{"compound": "CsCaLaCl6", "space_group": "P312", "method": "r2SCAN meta-GGA", "theoretical lowest direct band-gap energy E_dir [eV]": 5.336}
{"compound": "Cs3InP2", "space_group": "Ibam", "method": "optB86b-vdW", "remark": "doubtful: it includes the strain energy of another functional's geometry", "formation energy from the elements [eV atom⁻¹]": -0.44}
{"compound": "Hf2Au3", "space_group": "P4/nmm", "system": "on the lattice of Ti2Au3", "method": "DFT (PBEsol)", "theoretical VBM–CBM gap [eV]": 0.00}
{"compound": "Sb3GaSe2S2Te2", "space_group": "Cm", "method": "DFT-LDA", "remark": "doubtful", "directional harmonic mean hole mass ⟨1/mh*⟩⁻¹ [mₑ]": 0.344}
{"compound": "Rb2Na2MgZn3As4", "space_group": "Fmm2", "system": "at 4.5 GPa", "method": "HSE06 hybrid DFT", "cell parameter a [Å]": 8.356, "unit cell dimension b [Å]": 8.382, "lattice parameter c [Å]": 15.27, "ρ [g/cm3]": 4.577, "average distance from each atom to its closest neighbor [Å]": 2.746, "minimum first-shell coordination distance d_min of Na [Å]": 3.027}
{"compound": "CaRhAs", "space_group": "P-6m2", "method": "LDA (VWN)", "DOS near EF (about ±0.2 eV) [states/eV per atom]": 0.757, "⟨vF⟩ [10⁵ m/s]": 4.505}
{"compound": "LuNbSi", "space_group": "P4/nmm", "system": "on the lattice of YNbSi", "method": "PBEsol+SOC", "DOS near EF (about ±0.2 eV) [states/eV per atom]": 0.982}
{"compound": "Si2GeSn", "space_group": "R3m", "system": "+0.8% biaxial strain in the (0001) plane", "method": "r2SCAN meta-GGA", "cell volume per atom [A^3/atom]": 24.4}
{"compound": "LiAgAl2Se3Te", "space_group": "P1", "method": "PBE0", "theoretical lowest direct band-gap energy E_dir [eV]": 3.587}
{"compound": "Ag2CdSiS4", "space_group": "Pmn21", "system": "+2.4% biaxial strain in the (010) plane", "method": "r2SCAN+D3(BJ)+SOC", "E(ε) − E(0) [meV per atom]": 5.503, "average in-plane stress (σxx + σyy)/2 (tensile > 0) [GPa]": 1.741}
{"compound": "NaZnSeH", "space_group": "R-3m", "method": "DFT (PBEsol)", "lowest Γ-point phonon frequency excluding acoustic modes (imaginary reported as negative) [cm⁻¹]": 48.62, "average electronic part of the relative permittivity": 5.226, "directionally averaged long-wavelength refractive index": 2.286, "linear birefringence (e-ray index minus o-ray index)": -0.292}
{"compound": "BiSbTe2S", "space_group": "P2/m", "method": "HSE03", "theoretical VBM–CBM gap [eV]": 0.48}
{"compound": "ScCu4Cd", "space_group": "F-43m", "system": "-2.4% biaxial strain in the (110) plane", "method": "HSE06 hybrid DFT", "DOS near EF (about ±0.2 eV) [states/eV per atom]": 0.382, "E(ε) − E(0) [meV per atom]": 11.57, "average in-plane stress (σxx + σyy)/2 (tensile > 0) [GPa]": -5.385}
{"compound": "ScZn2BiO6", "space_group": "R3", "method": "r2SCAN+D3(BJ)-ATM", "remark": "doubtful", "directional harmonic mean hole mass ⟨1/mh*⟩⁻¹ [mₑ]": 3.388}
{"compound": "delta′-niobium nitride", "system": "-1.5% uniaxial strain along [1-100]", "method": "DFT-LDA", "theoretical VBM–CBM gap [eV]": 0.00, "experimental value": "unstrained NbN (δ, cubic, Fm-3m): band gap 0 eV (a metal, no gap)"}
{"compound": "TiV2Ru", "space_group": "Immm", "method": "DFT (PBEsol)", "cell volume per atom [A^3/atom]": 13.6}
{"compound": "Ta2NbGe2", "space_group": "P4/mbm", "method": "MS-PBEl", "DOS near EF (about ±0.2 eV) [states/eV per atom]": 0.550}
{"compound": "magnesium molybdate", "space_group": "Cmcm", "method": "rVV10", "lowest Γ-point phonon frequency excluding acoustic modes (imaginary reported as negative) [cm⁻¹]": 111.2}
{"compound": "AlGaS2", "space_group": "Cm", "method": "rVV10", "lowest Γ-point phonon frequency excluding acoustic modes (imaginary reported as negative) [cm⁻¹]": 68.10}
{"compound": "seleninyl fluoride", "space_group": "Pca21", "system": "at 4 GPa", "method": "rVV10", "remark": "without LO-TO splitting", "top zone-centre optical mode [cm⁻¹]": 848}
{"compound": "NaSe2F2", "space_group": "C2/m", "method": "HSE06 hybrid DFT", "cell volume per atom [A^3/atom]": 19.4}
{"compound": "HfMoSn2S8", "space_group": "C2/m", "system": "+0.75% biaxial strain in the (010) plane", "method": "optB88-vdW", "DOS near EF (about ±0.4 eV) [states/eV per atom]": 0.465, "E(ε) − E(0) [meV per atom]": 0.652, "average in-plane stress (σxx + σyy)/2 (tensile > 0) [GPa]": 0.617}
{"compound": "magnesium orthosilicate", "space_group": "P-3m1", "system": "+0.5% biaxial strain in the (0001) plane", "method": "evGW0@r2SCAN", "theoretical lowest direct band-gap energy E_dir [eV]": 8.025, "experimental value": "unstrained Mg2SiO4 (forsterite, Pnma): band gap 8.4 eV (single crystal)"}
{"compound": "BeCu2SiS4", "space_group": "I-42m", "system": "+2% biaxial strain in the (100) plane", "method": "EV93", "theoretical VBM–CBM gap [eV]": 1.72}
{"compound": "La2Fe2O3S2", "space_group": "I4/mmm", "method": "rev-vdW-DF2+SOC", "theoretical VBM–CBM gap [eV]": 0.00}
{"compound": "K2TeBr4I2", "space_group": "I4/m", "system": "-1.5% biaxial strain in the (001) plane", "method": "DFT (PBEsol)", "static εr": 10.0}
{"compound": "SnGe13", "space_group": "I-4m2", "method": "GFN1-xTB (tight binding)", "theoretical VBM–CBM gap [eV]": 0.00}
{"compound": "MgPb2HgTe4", "space_group": "P2/m", "method": "r2SCAN meta-GGA", "K0 [GPa]": 45}
{"compound": "InGaAlN3", "space_group": "P3m1", "method": "r2SCAN meta-GGA", "theoretical lowest direct band-gap energy E_dir [eV]": 1.221}
{"compound": "YMn2Ga2", "space_group": "I4/mmm", "method": "BEEF-vdW", "remark": "not the ground state", "DOS near EF (about ±0.2 eV) [states/eV per atom]": 0.922, "degree of spin polarisation around EF [%]": -41.18, "maximum site-projected spin moment [μB]": 2.809}
{"compound": "Sr2CaAl", "space_group": "P4/mmm", "method": "HSE06 hybrid DFT", "theoretical VBM–CBM gap [eV]": 0.00}
{"compound": "Ca3SrNb2O9", "space_group": "P-3m1", "method": "MACE-MPA-0 (machine-learned potential)", "cell volume per atom [A^3/atom]": 15.8}